First-principles data

When a C atom (in C4H13NSi2; bonded to 3 H and Si; one of 4 alike) of reacted SiMe3(NHSiMe3) (split into C4H13NSi2 (on Rh) and 2 × CH3 (on Rh)) on bare Rh(111) (coverage 1.01 per nm²) is calculated with r²SCAN ΔSCF on r²SCAN+rVV10 geometries (remark: not checked against measurements; other products may be lower; the hole is probably overscreened in this small cell), the core-level C 1s binding-energy shift (relative to C bonded to 3 H and Si in gaseous SiMe3(NHSiMe3), after adding the adsorbate-free surface's work function) is -0.17 eV.

When an O atom (neighbours Ga at 1.83 Å (which has 5 O), Ga at 1.88 Å (5 O), Zn at 1.91 Å (4 O)) in amorphous Ga-Zn-O with Ga:Zn = 2:1 (pristine structure from quench run 7, 1 eV line broadening, absolute energy scale set by the measured peak of ZnO) is calculated with r²SCAN with half a core hole (remark: not checked against measurements; a learned potential made the glass), the O K-edge XAS peak cross-section (1st of 2 peaks) is 1.30 Mb and the cross section at the 2nd of 2 maxima in the O K-edge NEXAFS is 0.65 Mb.

We ran r²SCAN+rVV10 on the band of the umbrella of CH3 bonded to Si (3 modes per cell) at the reacting site after the step SiMe3(NMe2) → SiMe3* + NMe2* on Ru(0001) with 0.25 ML of O in hcp hollows, (2×2) (in-plane cell area of 1.0 nm²) (remark: not checked against measurements; the product may have lower forms) and found that its IR band intensity per simulation cell (electric field along the surface normal) is 5.0 km/mol.

When titanium-site cobalt in anatase (TiO₂) (charge +2, spin 3/2, about C1 symmetry, nucleus: O with 1 Co at 1.78 Å and 2 Ti at 2.20 to 2.38 Å, 1.78 Å from the atom with the most spin) is calculated with r²SCAN on HSE06 geometries (remark: a lower, rearranged state exists; in a test radical the isotropic part was over 25% off the all-electron value), the isotropic ¹⁷O hyperfine constant A_iso is -31.4 MHz and the axial component of the ¹⁷O hyperfine tensor, (A∥ − A_iso)/2 is -32.0 MHz.

When Ni at the Σ13 (320)[001] symmetric tilt grain boundary in fcc Cu (one solute atom per 0.69 nm²) is calculated with GGA-PBEsol (remark: the same calculation in r2SCAN missed its lab check), the min E_seg vs. substitutional solute in bulk Cu (E_seg < 0: segregation favored) is 0.00 eV.

We ran r²SCAN+rVV10 on the reaction O-H* + ZrCl4 → O-ZrCl3* + HCl (first ligand exchange) on hydroxylated α-Al₂O₃(0001) with 5.1 terminal and 5.1 bridging OH per nm² (in-plane supercell area of 1.37 nm²) (remark: other bonds change too) and found that its ZPE(TS) − ZPE(adsorbed reactants) is -0.02 eV.

We ran one-shot HSE06 on r²SCAN+rVV10 orbitals and geometries on an unsupported 6-cation-layer Hf₀.₅Zr₀.₅O₂ (001) slab cleaved from the monoclinic P21/c phase (2×1 cell with Hf and Zr in alternating planes, unpassivated surfaces, 2 In replacing Hf and 1 O vacancy per 53-Å² cell, dopants in cation layer 2 counted from the side with the lower vacuum level before doping) (remark: not checked against measurements; includes a lasting rearrangement of the host) and found that its In solution energy with bixbyite In₂O₃ as the In source and monoclinic HfO₂ as the sink is 0.682 eV per In.

We ran HSE06 at r²SCAN's lattice on B on C's site next to Sn on C's site in C (space group Fd-3m) (charge +1, C3v symmetry) and found that its average distance between the defect B atom and 3 neighboring C atoms is 1.530 Å.

When an O atom (bonded to 4 In; to 3 In without the defect; 2.30 Å from the defect) at an O vacancy (charge +2; the missing O was bonded to 3 In and 1 Zn; nearest metals In at 2.3 Å, In at 2.3 Å, In at 2.6 Å, Zn at 2.7 Å and In at 3.3 Å) in amorphous In-Zn-O with In:Zn = 2:1 is calculated with LAK on r²SCAN geometries (remark: such values missed their lab check; a learned potential made the glass; includes a lasting rearrangement of the glass), the electric quadrupole coupling constant C_Q of the O-17 nucleus is 3.68 MHz.

When a loss peak (mostly the O-H stretch of hydrogen-bonded OH bonded to Si) in the infrared difference spectrum (after less before, reacting groups only, field normal to the surface, 20 cm-1 line width) of the step O-MoCl4* + H2O → O-MoCl3(OH)* + HCl (earlier: MoCl5 binds at O-H and loses Cl as HCl) on α-cristobalite SiO₂(101) with a single-silanol density of 4.9 nm⁻² (in-plane cell area of 1.6 nm²) is calculated with r²SCAN+rVV10 (remark: not checked against measurements; the product may have lower forms), the integrated IR intensity of a single line as high as the loss peak, per cell is 100 km/mol.

When polar orthorhombic (Pca21) ZrO2 with Nd on 6.25% of the cation sites and compensating vacancies on 1.56% of the O sites ((111) film at -2% biaxial strain, one quasi-random Zr30Nd2O63 cell) is calculated with LDA (remark: not checked against measurements), the average high-frequency dielectric constant ε∞ is 5.43.

We ran r²SCAN+rVV10 on the reaction Al(CF3COO)3* → Al vacancy + Al(CF3COO)3(g) at a top Al atom (originally bonded to 5 F) on (011̄2) surface of α-AlF₃ at its pentacoordinate site (surface area of 1.92 nm² per cell) (remark: not checked against measurements; a state may be metastable) and found that its desorption energy (E_des) of the etch product is 5.52 eV.